Simulation summary

Compound; Symmetry; System; Functional; Remark; Result
hexagonal La2O3; P-3m1; S migration by the vacancy mechanism, path: the lowest for long-range travel within one plane, on O's site, paired with a vacancy of O, charge +2; HSE; not checked against measurements; "lowest principal value of the elastic dipole difference, saddle point minus orientation-averaged ground state (positive = expansive) -0.5 eV; ΔP_2 (ΔP_1 ≤ ΔP_2 ≤ ΔP_3), principal values of the saddle-point elastic dipole minus the orientation-averaged ground-state dipole, positive = expansive 5.0 eV; largest principal value of the saddle-point elastic dipole tensor relative to the orientationally averaged ground-state dipole tensor (positive for lattice expansion) 11.0 eV"
wurtzite GaN with Ca on 16.7% of the cation sites and Si on 16.7% of the cation sites; -; (0001) film at 0% biaxial strain, one quasi-random Ga32Ca8Si8N48 cell, lowest unconstrained path found for polarization reversal in 48 formula units; DFT-LDA; not checked against measurements; ferroelectric switching barrier 86.5 meV per formula unit
Si(CH3)2F-OSiH3 + H2O reaction (aqueous, H3PO4-assisted, Si-O cleavage, low-k OSG cluster model); -; 3 further explicit waters, etchant at 1 mol/L, associative path; ωB97M-V/SMD//B3LYP-D4; this method missed its lab check; "gas-phase electronic term ΔE‡_gas of the Gibbs energy of activation at 25 °C -19.6 kJ mol⁻¹; implicit solvation term in ΔG‡ (25 °C) 52.7 kJ mol⁻¹; ZPE correction to the activation free energy at 25 °C -0.7 kJ mol⁻¹; thermal contribution to the activation enthalpy (excluding zero-point energy) at 25 °C -2.8 kJ mol⁻¹; entropic contribution (−TΔS‡) to the Gibbs free energy of activation at 25 °C 61.2 kJ mol⁻¹"
amorphous In-Ga-O with In:Ga = 3:1; -; "In atom (bonded to 5 O; to 6 O without the defect; 3.49 Å from the defect) at an O vacancy (charge +2; the missing O was bonded to 2 In and 2 Ga; nearest metals Ga at 2.3 Å, In at 2.3 Å, Ga at 2.4 Å, In at 2.6 Å and Ga at 3.4 Å)"; HSE06 on r2SCAN geometries; "such values missed their lab check, which had only other elements; a learned potential made the glass; includes a lasting rearrangement of the glass"; C_Q(¹¹⁵In) 222 MHz
CdI2-type HfS2; -; Pd(Hf) center; DD-RSH-CAM; "a further charge may be stable; a lower state may be missing"; lowest stable charge state -2 e
bilayer of GaSe-type GaInSe2 (Se-Ga-In-Se from the bottom) on SnSe2 in AbC AccA stacking; -; sites lettered from the bottom, anions in capitals, strained to a common lattice; optB86b-vdW; "not checked against measurements; sensitive to the choice of valence shells"; spacing of the atomic planes bounding the van der Waals gap 3.085 Å
the reactant complex of the gas-phase ligand exchange IrH2F4 + AlH3 → IrH3F3 + AlH2F; -; doublet; PBE0-D3(BJ)//ωB97X-D3(BJ); "not checked against measurements; a species has a lower, rearranged form; strong spin-orbit coupling is left out"; H − H(separated reactants) at 298 K -191.4 kJ mol⁻¹
amorphous InGaZnO4 of low density (5.24 g/cm³); -; "Ga atom (bonded to 4 O; 3.60 Å from the defect) at an O vacancy with one H 2.5 Å away (charge -1; as H on metal; the missing O was bonded to 1 In and 2 Zn; the metals nearest to the vacant site are Zn at 1.2 Å, In at 1.9 Å, Zn at 2.8 Å, Ga at 3.1 Å and Ga at 3.4 Å)"; LAK on r2SCAN geometries; "such values missed their lab check; a learned potential made the glass; metals trap two of the electrons, and in HSE06 such forms are almost never as stable as charge +1"; ⁷¹Ga quadrupole coupling constant (C_Q) 15.8 MHz
reaction Rh(MeCp)(chd)* + O* → Rh(MeCp)* + cyclo[CH(O)CHCH2CH2CHCH]* on Rh(211) precovered with 7.9 O per nm²; -; 1.78 nm² cell, chd: 1,3-cyclohexadiene; harmonic transition-state theory on rev-vdW-DF2; "this method missed its lab check on clean surfaces' barriers; the layer rearranges into a higher form than its reference, and a lower one may exist; an adsorbate's ring lies on the surface, and has nearly left its metal; the barrier may be too low, as DFT didn't follow the whole path; an earlier saddle may be higher; may be too fast, as any rise to the separated fragments isn't counted"; "log10 k_fwd (s⁻¹ per site, unit coverages) at 200 °C 2.3; log10 k_fwd (s⁻¹ per site, unit coverages) at 300 °C 4.1; log10 k_fwd (s⁻¹ per site, unit coverages) at 400 °C 5.4"
amorphous InGaZnO_x (In/Ga/Zn molar ratio 1/2/1); -; "Ga atom (bonded to 5 O; 3.12 Å from the defect) at interstitial H (charge +1; as a hydroxyl; nearest metals Ga at 2.4 Å, Ga at 2.4 Å, Zn at 2.6 Å, Zn at 2.7 Å and In at 2.8 Å)"; r²SCAN; "such values missed their lab check; a learned potential made the glass; the sign means little, as η is near 1"; "⁷¹Ga quadrupole coupling constant (C_Q) 9.2 MHz; EFG tensor asymmetry 0.91"
reaction Ir(C2H4)2(Cp)* → Ir(C2H4)2* + (Cp)* on Ir(111) precovered with 3.7 NH per nm²; -; 1.61 nm² cell; RPBE//rev-vdW-DF2; "the layer has a lower arrangement that the search missed; the search may have missed a lower arrangement of the layer; a lower path, on which other bonds change too, may exist; the clean surface's value is doubtful; the saddle is mainly another motion than the bond's breaking; it binds differently on the clean surface"; transition-state energy relative to that on the clean surface, both referenced to the gas phase 1.38 eV
rutile GeO2; P42/mnm; Ga on Ge's site next to N on O's site, in its lowest form at each charge; DD-r2SCAN; "depends on the cell's size; not checked against measurements"; "minimum principal component of the elastic dipole tensor, charge state +4, Fermi level at the valence band maximum (positive for expansion) 18.6 eV; median eigenvalue of P_ij for q = +4 and E_F = E_v (positive = lattice expansion) 26.2 eV; maximum eigenvalue of the elastic dipole tensor P_ij for q = +4 and E_F = E_VBM (positive = expansive) 39.0 eV"
cubic Y2O3; Ia-3; Ca on Y's site next to interstitial H, in its lowest form at each charge; HSEsol; not checked against measurements; "defect relaxation volume for q = 0 3.9 Å3; lower bound over defect orientations of the formation energy change per unit tensile biaxial strain in the (001) plane, defect charge 0 -61 meV/%; largest (most positive or least negative) strain derivative of the formation energy among defect orientations, (001) biaxial tension, q = 0 -6 meV/%; strain sensitivity of the defect formation energy under [110] uniaxial tensile stress, signed minimum over orientations (q = 0) -38 meV/%; maximum ∂E_form/∂ε over orientations, uniaxial tension along [110] with lateral relaxation, charge state 0 2 meV/%"
an O vacancy near the interface of SiO2 on relaxed Si0.25Ge0.75(001); -; 0.1 Å into the Si0.25Ge0.75 from interface 1, total charge 0, reaction: Si-Si + H2 → Si-H + H-Si; RPBE; "one path at one site in one model; may include a change elsewhere in the stack; not checked against measurements"; E_a,rev 1.80 eV
F_O defect in a-In-Ga-Zn-O with a cation ratio of In:Ga:Zn = 2:1:1; -; mean over sites; r²SCAN; "a learned potential made the glass; not checked against measurements"; Fermi level, counted upwards from the conduction band minimum, at which the ion takes two electrons and parts into a neutral O vacancy and a distant ion (charge +1) 0.84 eV
bare Ge(100), with buckled dimers (p(2×2)); -; "band of the symmetric C-H stretch of CH2 bonded to C and N (the lower in wavenumber of 2 such; one mode per cell) at the reacting site after the step Hf(NEtMe)4 → Hf(NEtMe)3* + NEtMe*, 1.3 nm² cell"; r2SCAN+rVV10; "not checked against measurements; the product may have lower forms"; IR intensity per cell with the field normal to the surface 19 km/mol